{"compound": "InGaZnO₄ with an amorphous structure", "system": "O atom (neighbours Ga at 1.82 Å (which has 4 O), Zn at 1.90 Å (4 O), Zn at 2.05 Å (4 O); 2.6 Å from the defect) at interstitial H (charge -1; as H on metal; nearest metals In at 1.8 Å, In at 1.9 Å, Ga at 3.1 Å, Ga at 3.2 Å and Zn at 3.4 Å)", "method": "LAK on r2SCAN geometries", "remark": "such values missed their lab check; a learned potential made the glass; usually not the lowest form at this charge; includes a lasting rearrangement of the glass", "¹⁷O quadrupole coupling C_Q (eQV_zz/h) [MHz]": -3.74, "EFG asymmetry parameter η": 0.77}
{"compound": "isolated neutral Kr–Pb atom pair", "system": "zero of energy at infinitely separated atoms, lowest electronic state obtained", "method": "scalar-relativistic CCSD(T)", "remark": "not checked against measurements; lacks spin-orbit coupling, which matters here", "two-body interaction energy at 3 Å separation [eV]": 0.053, "two-body interaction energy at 3.25 Å separation [eV]": -0.038}
{"compound": "pristine Cu₂O(111)", "system": "ordered monolayer of the carboxylic acid C12H24O3 (R-COOH → RCOO* + H*, R = 11-hydroxyundecyl, H* on a surface anion)", "method": "BEEF-vdW on rev-vdW-DF2 geometries", "remark": "this kind of calculation missed its lab check; a non-stoichiometric surface may be more stable; at one density or more, not every molecule is bonded to the surface; at one density or more, protons moved, so the layer isn't quite the equation's product; at one density or more, includes a rearrangement of the surface", "packing density with the lower energy per molecule (3.23 vs. 4.84) [molecules/nm²]": 3.23}
{"compound": "non-crystalline In–Ga–Zn oxide with [In]:[Ga]:[Zn] = 3:1:2", "system": "In atom (bonded to 6 O at 2.12 to 2.38 Å), pristine structure from quench run 2", "method": "HSE06 on r2SCAN geometries", "remark": "such values missed their lab check, which had only other elements; a learned potential made the glass", "¹¹⁵In NMR quadrupolar coupling parameter C_Q [MHz]": 215}
{"compound": "Al₇ScN₈", "space_group": "Cm", "system": "W dopant on a Sc site (WSc), chemically ordered alloy", "method": "HSE06", "remark": "spin-orbit coupling matters here, and is left out; less sure for a partly filled d or f shell; the host's gap may be too narrow", "(3+/2+) CTL above the VBM [eV]": 1.95, "(3+/2+) CTL below the CBM [eV]": 3.42, "(2+/+) CTL above the VBM [eV]": 2.57, "(2+/+) CTL below the CBM [eV]": 2.81, "(+/0) CTL above the VBM [eV]": 4.15, "(+/0) CTL below the CBM [eV]": 1.22}
{"compound": "Cu(111) (clean surface)", "system": "reaction RuCp2 → C10H9Ru* + H* (by C-H scission; RuCp2 = bis(cyclopentadienyl)ruthenium) at a full inhibitor layer of acetic acid (bound by AcOH → C2H3O2* + ½ H2; 6.7 per nm²), less one molecule per cell,, cell footprint 1.48 nm², gas pressure set to 10 Pa", "method": "transition-state theory on r2SCAN+rVV10", "remark": "not checked against measurements; an unconfirmed saddle; the inhibitors move aside, over an unknown barrier; with estimated vibrations", "Arrhenius activation energy of the reaction from the adsorbed state at 250 °C [eV]": 2.22, "base-10 logarithm of the Arrhenius A factor for reaction from the adsorbed precursor state in s⁻¹ at 250 °C": 12.7, "log10[k(250 °C)/s⁻¹] for the adsorbed precursor state reacting": -8.7, "log10 of the rate constant of the reverse reaction in s⁻¹ at 250 °C": 9.8, "log10 of the probability of reaction per gas-surface collision at 250 °C": -19.9}
{"compound": "aqueous cleavage of the Si-O bond of SiF3-OSi(CH3)3 (a cluster model of a silylated oxide or low-k film) by acid hydrolysis with H3O⁺", "system": "1 M etchant, 3 more waters treated explicitly, associative channel", "method": "PBE0-D3(BJ)/SMD//B3LYP-D4", "remark": "this method missed its lab check; no saddle was found, so a constrained structure stands in for it", "Gibbs free energy of the first transition state (Si-O bond formation) relative to the separated reactants at 25 °C [kJ/mol]": 55.7}
{"compound": "interstitial O solute at the asymmetric 52.2° Σ75 (3 -4 0)/(2 -11 10) boundary in fcc Rh", "system": "site no. 1 of 164 in order of increasing energy from a machine-learning potential, 0.92 solutes per nm²", "method": "r2SCAN", "remark": "not checked against measurements", "impurity segregation energy from the most stable site in the rhodium bulk (negative if the impurity is bound) [eV]": -1.85}